Compound  Symmetry  Theory  Result
ZnSrSi₂  Cmcm  r2SCAN+rVV10  mean atomic volume 20 Å3/atom
IrLiSb  P4/nmm  r²SCAN  mean atomic volume 18 Å3/atom
trifluorosilanol (Si(OH)F₃)  C222₁  r²SCAN  crystallographic density D_x 3.20 g/cm3; ΔE vs. competing phases 50 meV/atom; atomisation energy per atom 4.80 eV atom⁻¹
Cu₂CaAs₂  I4/mmm  r²SCAN  theoretical band gap 0.0 eV